First-principles data

compound	symmetry	theory	remark	largest local moment [μB]	magnetic polarization J [T]	abs(P(E_F)) [%]	min(E_non-FM) − E_FM [meV per magnetic atom]
Co3NiSn2	No. 164	r2SCAN	-	1.87	0.69	11	11
Ni3Cu3Te	No. 12	r2SCAN	the magnetic order is undecided	0.23	0.05	23	0.0